{"formula": "UCo6Ge6", "sg": "P6/mmm", "xc": "DFT-r2SCAN", "density of states at the Fermi level [per eV per atom]": 0.42}
{"formula": "Cu3SbS2", "sg": "C2/m", "xc": "DFT-r2SCAN", "ε2 at 3 eV excluding the intraband (Drude) term": 6.4, "ε2 at 5 eV excluding the intraband (Drude) term": 6.9}
{"formula": "Eu4N2HBr", "sg": "R-3m", "xc": "DFT-r2SCAN", "5d-projected local density of states at the Fermi level per eV per europium atom": 0.12, "4f-projected local density of states at the Fermi level per eV per europium atom": 1.22, "2p-projected local density of states at the Fermi level per eV per nitrogen atom": 0.12, "1s-projected local density of states at the Fermi level per eV per hydrogen atom": 0.008, "4p-projected local density of states at the Fermi level per eV per bromine atom": 0.032}
{"formula": "AuRu2O3F6", "sg": "Cm", "xc": "r2SCAN shifted to the HSE06 gap", "long-wavelength index of refraction": 2.53, "ion-clamped dielectric constant": 6.42, "index of refraction n for 589 nm light": 3.39, "birefringence Δn at long wavelengths": 0.410, "optical birefringence at 589 nm": 0.979, "direct absorption onset at α = 1 μm⁻¹ [eV]": 2.12}
{"formula": "Mg4RhAu2", "sg": "R-3m", "xc": "DFT-r2SCAN", "C11 [GPa]": 135, "C12 [GPa]": 65.7, "C13 [GPa]": 56.5, "C33 [GPa]": 127, "C44 [GPa]": 36.1, "C14 [GPa]": -3.6}
{"formula": "K3Dy2YO6", "sg": "C2/m", "xc": "DFT-r2SCAN", "conduction-band effective mass [mₑ]": 0.68}
{"formula": "Zr3Ru2IrGa3", "sg": "P-62m", "xc": "DFT-r2SCAN", "Ru NQCC (absolute value) [MHz]": 118, "highest nuclear quadrupole resonance frequency of ruthenium [MHz]": 35.5, "Vzz(Ga) [×10²¹ V/m²]": 3.44, "EFG asymmetry (Ga)": 0.38, "Ga NQCC (absolute value) [MHz]": 14.2, "highest nuclear quadrupole resonance frequency of gallium [MHz]": 7.28}
{"formula": "Na5SrCl7", "sg": "Cmcm", "xc": "DFT-r2SCAN", "conduction-band effective mass [mₑ]": 0.49}